Computed values

Formula & System & Theory & Result \\
\hline
Lu-doped polar orthorhombic HfO2 (Pca2₁) with Lu on 6.25% of cation sites and charge-compensating vacancies on 1.56% of O sites & clamped to the polar phase's (001) plane at 0% biaxial strain, in its own lowest orientation, one quasi-random Hf30Lu2O63 cell & r²SCAN+rVV10 & volume per cation 33.37 Å^3; mean in-plane stress (tensile positive) 0.0 GPa \\
wz-AlN:Li,Si with 12.5% Li and 25% Si as percentages of all cation sites & stress-free, one quasi-random Al30Si12Li6N48 cell, uniform polarization reversal through the layered hexagonal structure & r²SCAN+rVV10 & transition-state cell volume normalised by the number of cation sites 18.91 Å^3; c/a ratio in the transition-state geometry 1.252; calculated electronic band gap (at the transition state) 2.92 eV \\